When the Al(CH₃)₂BrCl + TiBr₃ → Ti(CH₃)Br₃ + Al(CH₃)BrCl reaction with all species adsorbed on Al-terminated Al₃Ti(110) is calculated with r²SCAN+rVV10//rev-vdW-DF2 (remark: the same calculation in rev-vdW-DF2 missed its lab check; may include the slab's own magnetism; the program warned about an electronic state; the saddle is only one stage's, and another may be higher; DFT didn't follow the whole path), the ETS − EIS, with the reactants adsorbed separately as the initial state is 1.01 eV.
When the reaction MoO(OH)* + H* → MoO* + H2O* on Mo/N-terminated β-Mo2N(001) is calculated with r²SCAN+rVV10//rev-vdW-DF2 (remark: the same calculation in rev-vdW-DF2 missed its lab check; the program warned about an electronic state; the saddle is only one stage's, and another may be higher; DFT didn't follow the whole path), the ETS − EIS, with the reactants adsorbed separately as the initial state is 2.37 eV.
When cyclo[CCHCHCHCH]* + O* → cyclo[CCCHCHCH]* + OH* on Ru(101̄1) is calculated with optB88-vdW//rev-vdW-DF2 (remark: the same calculation in rev-vdW-DF2 missed its lab check), the ETS − EIS, with the reactants adsorbed separately as the initial state is 1.55 eV.
We ran r²SCAN+rVV10//rev-vdW-DF2 on the reaction Ir(CH2CHCH2)2* + H* → Ir(CH2CHCH2)* + CH3CHCH2* on Ir(111) (remark: the same calculation in rev-vdW-DF2 missed its lab check; the barrier may be far too high, as the path may not begin at the reactant's lowest pose) and found that its ETS − EIS, with the reactants adsorbed separately as the initial state is 1.35 eV.
When the reaction of adsorbed Ti(CH₃)Cl₃ with adsorbed AlH₃ to give adsorbed Ti(CH₃)Cl₂ and adsorbed AlH₃Cl on Al-terminated γ-TiAl(110) is calculated with RPBE//rev-vdW-DF2, the ETS − EIS, with the reactants adsorbed separately as the initial state is 1.03 eV.
When the reaction WO(OH)* + H* → WO* + H₂O* on the W(110) surface is calculated with r²SCAN+rVV10//rev-vdW-DF2 (remark: the same calculation in rev-vdW-DF2 missed its lab check; the saddle is only one stage's, and another may be higher; DFT didn't follow the whole path), the ETS − EIS, with the reactants adsorbed separately as the initial state is 2.66 eV.
When the reaction CH₂CN* + O* → CHCN* + OH* on the Mo(110) surface is calculated with optB88-vdW//rev-vdW-DF2 (remark: the same calculation in rev-vdW-DF2 missed its lab check), the ETS − EIS, with the reactants adsorbed separately as the initial state is 1.73 eV.
We ran optB88-vdW//rev-vdW-DF2 on the Al(CH₃)₂Cl + TaBr₅ → Al(CH₃)₂BrCl + TaBr₄ reaction with all species adsorbed on Al-terminated Al₃Ta(110) (remark: the same calculation in rev-vdW-DF2 missed its lab check; further bonds break past the saddle) and found that its ETS − EIS, with the reactants adsorbed separately as the initial state is 0.79 eV.